rev-vdW-DF2 run on the reaction MoOCl3* + Si* → MoOCl2* + SiCl* on Mo(110) precovered with 10.7 Si per nm², 1.12 nm² cell (remark: the surface itself rearranges) finished: Mo-Cl distance in the transition state (breaking bond) = 2.49 Å, Cl-Si distance in the transition state (forming bond) = 2.75 Å, magnitude of the transition state's imaginary frequency (rigid slab) = 43 cm-1, net Bader charge on the adsorbate in the transition state = -1.29 e, zero-point correction to the forward barrier = 0.00 eV